Computed values

| crystal | symmetry | method | elastic shear modulus [GPa] | modulus of elasticity in tension [GPa] | Poisson ratio (ν) | density [g/cm^3] | K [GPa] | AU | lab value |
|---|---|---|---|---|---|---|---|---|---|
| Ca₂PtGe₂ | C2/m, #12 | r2SCAN meta-GGA | 41.9 | 105 | 0.26 | 6.44 | 71.8 | 0.24 | - |
| V6RhSn | Pm-3 | r2SCAN meta-GGA | 86.6 | 221 | 0.27 | 7.68 | 163 | 0.26 | - |
| Ca₂Au₆Sb | P3̄m1, #164 | r2SCAN meta-GGA | 15.5 | 43.8 | 0.41 | 11.7 | 85.2 | 5.9 | - |
| Mg8Pt2Au | C2/m | r2SCAN meta-GGA | 26.5 | 69.8 | 0.32 | 6.24 | 59.4 | 1.2 | - |
| ZrSnO₄ | Cmmm, #65 | r2SCAN meta-GGA | 97.9 | 254 | 0.30 | 6.06 | 205 | 1.8 | - |
| YCu3S3 | P-31m | r2SCAN meta-GGA | 38.4 | 100 | 0.31 | 5.12 | 86.7 | 0.62 | YCu3S3 (trigonal, P-3): density = 4.9 g/cm³ (X-ray) |
| ScSbO₄ | Cmmm, #65 | r2SCAN meta-GGA | 100 | 256 | 0.28 | 5.38 | 186 | 1.8 | - |
| TbZn₂ | Imma, #74 | r2SCAN meta-GGA | 41.4 | 104 | 0.26 | 8.12 | 71.4 | 0.33 | - |
| BaMgZn2Ge2 | P-3m1 | r2SCAN meta-GGA | 27.8 | 71.5 | 0.29 | 5.52 | 53.7 | 3.0 | - |
| Hf₂FePdSb₂ | I4̄2d, #122 | r2SCAN meta-GGA | 71.8 | 185 | 0.29 | 10.7 | 145 | 0.01 | - |
| Fe₂OF₂ | C2/c, #15 | r²SCAN+U | 26.1 | 72.7 | 0.39 | 4.69 | 107 | 0.62 | - |
| anhydrite (CaSO₄) | Cmcm, #63 | r2SCAN meta-GGA | 33.7 | 86.8 | 0.29 | 2.97 | 68.5 | 2.7 | shear modulus = 29.1 GPa (anhydrite, isotropic polycrystalline average), Young's modulus = 79 GPa (anhydrite), Poisson's ratio = 0.28 (anhydrite, isotropic polycrystalline average), density = 2.96 g/cm³ (orthorhombic, 298 K), bulk modulus = 54 GPa (anhydrite) |
| Sc₃AgGa₂ | P4/mmm, #123 | r2SCAN meta-GGA | 27.3 | 74.2 | 0.36 | 5.54 | 85.8 | 14 | - |
| BaCa₂Mg₉ | R3̄m, #166 | r2SCAN meta-GGA | 20.4 | 50.1 | 0.23 | 2.10 | 30.6 | 0.14 | - |
| Pt₆SnTe₂ | I4mm, #107 | r2SCAN meta-GGA | 32.5 | 90.8 | 0.40 | 14.9 | 145 | 0.15 | - |
| Pd9PtCu2 | P4/mmm | r2SCAN meta-GGA | 54.5 | 149 | 0.37 | 12.3 | 185 | 1.4 | - |
| ordered Na₁.₅Li₁.₅ScF₆ | Ia3̄d, #230 | r2SCAN meta-GGA | 23.0 | 59.0 | 0.28 | 2.78 | 45.0 | 0.05 | - |
| rock-salt LuSe | Fm-3m | r2SCAN meta-GGA | 32.2 | 86.7 | 0.34 | 9.57 | 93.1 | 9.0 | - |
| CaIr₄Si₃ | P4/mmm, #123 | r2SCAN meta-GGA | 89.2 | 230 | 0.29 | 11.7 | 183 | 0.67 | - |
| Hf₂ON₂ | P1, #1 | r2SCAN meta-GGA | 108 | 280 | 0.29 | 10.5 | 224 | 0.02 | - |
| Sc₆GeS₅ | C2/m, #12 | r2SCAN meta-GGA | 61.8 | 153 | 0.24 | 3.81 | 98.8 | 0.77 | - |
| Ca₂Zn₃ | Immm, #71 | r2SCAN meta-GGA | 26.7 | 66.9 | 0.25 | 4.10 | 44.3 | 0.87 | - |
| Sc₂Zr₃Ge₄ | P2₁/c, #14 | r2SCAN meta-GGA | 62.3 | 158 | 0.27 | 6.13 | 112 | 0.50 | - |
| C₁₆H₃₀Al₂N₂O₂ | P1̄, #2 | r²SCAN+rVV10 | 6.1 | 15.6 | 0.28 | 1.27 | 11.4 | 1.5 | - |